formula	symmetry	case	theory	remark	result
CoSi2	Fm-3m	H migration by the interstitial mechanism	r2SCAN	not checked against measurements	migration barrier for diffusion in three dimensions (without zero-point energy) 0.17 eV; migration barrier for diffusion in three dimensions (with zero-point energy) 0.14 eV
vanadium disilicide	#180	diffusion of interstitial C	r2SCAN	not checked against measurements; reaching this path from the most stable site may cost more	migration barrier for diffusion in three dimensions (without zero-point energy) 1.44 eV; migration barrier for diffusion in three dimensions (with zero-point energy) 1.42 eV
zirconium disilicide	#63	diffusion of interstitial C	RPBE on rescaled r2SCAN geometries	not checked against measurements; the barrier for three-dimensional diffusion is at rougher settings; one hop wasn't confirmed by a DFT saddle, so a barrier may be higher	migration barrier for diffusion in three dimensions (without zero-point energy) 1.51 eV; migration barrier for diffusion in three dimensions (with zero-point energy from r2SCAN) 1.45 eV
cobalt metal	#225	diffusion of interstitial He, ferromagnetically ordered	RPBE	not checked against measurements	migration barrier for diffusion in three dimensions (without zero-point energy) 0.26 eV; migration barrier for diffusion in three dimensions (with zero-point energy) 0.22 eV
V2AlC	P63/mmc	N migration by the interstitial mechanism	PBEsol on rescaled r2SCAN geometries	not checked against measurements	migration barrier for diffusion in three dimensions (without zero-point energy) 3.73 eV; migration barrier for diffusion in three dimensions (with zero-point energy from r2SCAN) 3.73 eV
tungsten monocarbide	#187	diffusion of interstitial N, at the energy minimum N displaces one C atom and sits on its lattice site	RPBE on rescaled r2SCAN geometries	not checked against measurements; a lower path may have been missed	migration barrier for diffusion in three dimensions (without zero-point energy) 2.44 eV; migration barrier for diffusion in three dimensions (with zero-point energy from r2SCAN) 2.37 eV
ScAl	#221	diffusion of interstitial S	r2SCAN	not checked against measurements; the whole cell distorts at a saddle, so it may depend much on the cell's size	migration barrier for diffusion in three dimensions (without zero-point energy) 1.12 eV; migration barrier for diffusion in three dimensions (with zero-point energy) 1.10 eV
Ti2AlC	P63/mmc	Cl migration by the interstitial mechanism	PBEsol on rescaled r2SCAN geometries	not checked against measurements; a lower path may have been missed	migration barrier for diffusion in three dimensions (without zero-point energy) 4.74 eV; migration barrier for diffusion in three dimensions (with zero-point energy from r2SCAN) 4.73 eV
titanium disilicide	#63	diffusion of interstitial Cl, via a kick-out step in which Cl replaces a lattice Si atom	PBEsol on rescaled r2SCAN geometries	not checked against measurements; one hop wasn't confirmed by a DFT saddle, so a barrier may be higher; reaching this path from the most stable site may cost more	migration barrier for diffusion in three dimensions (without zero-point energy) 1.62 eV; migration barrier for diffusion in three dimensions (with zero-point energy from r2SCAN) 1.59 eV
RhSi	Pnma	He migration by the interstitial mechanism, on the way He takes a site of Si and pushes that atom out	PBEsol on rescaled r2SCAN geometries	not checked against measurements	migration barrier for diffusion in three dimensions (without zero-point energy) 1.41 eV; migration barrier for diffusion in three dimensions (with zero-point energy from r2SCAN) 1.36 eV
titanium(IV) carbide	#225	diffusion of interstitial S, at the energy minimum S displaces one C atom and sits on its lattice site	PBEsol on rescaled r2SCAN geometries	not checked against measurements; the lowest interstitial has a host atom off its site, which may take a high barrier to reach; in the undisturbed crystal it would dissolve less, bind to vacancies much more strongly and perhaps move faster; a lower path may have been missed; reaching this path from the most stable site may cost more	migration barrier for diffusion in three dimensions (without zero-point energy) 5.74 eV; migration barrier for diffusion in three dimensions (with zero-point energy from r2SCAN) 5.72 eV
tantalum(IV) carbide	#225	diffusion of interstitial S, at the energy minimum S displaces one C atom and sits on its lattice site	r2SCAN+rVV10 on rescaled r2SCAN geometries	not checked against measurements; the small cell strains the interstitial, raising its energy; the small cell strains the saddle, raising its energy	migration barrier for diffusion in three dimensions (without zero-point energy) 3.05 eV; migration barrier for diffusion in three dimensions (with zero-point energy from r2SCAN) 3.04 eV
gold dialuminide	#225	diffusion of interstitial S, at the energy minimum S displaces one Au atom and sits on its lattice site	PBEsol on rescaled r2SCAN geometries	not checked against measurements; the lowest interstitial has a host atom off its site, which may take a high barrier to reach; in the undisturbed crystal it would dissolve less, bind to vacancies more strongly and perhaps move faster	migration barrier for diffusion in three dimensions (without zero-point energy) 0.66 eV; migration barrier for diffusion in three dimensions (with zero-point energy from r2SCAN) 0.65 eV
rhenium	#194	diffusion of interstitial O	PBEsol on rescaled r2SCAN geometries	the same calculation in r2SCAN missed its lab check on diffusivities; reaching this path from the most stable site may cost more	migration barrier for diffusion in three dimensions (without zero-point energy) 1.51 eV; migration barrier for diffusion in three dimensions (with zero-point energy from r2SCAN) 1.46 eV
Mo3Al	#223	diffusion of interstitial P	r2SCAN+rVV10 on rescaled r2SCAN geometries	not checked against measurements	migration barrier for diffusion in three dimensions (without zero-point energy) 0.24 eV; migration barrier for diffusion in three dimensions (with zero-point energy from r2SCAN) 0.22 eV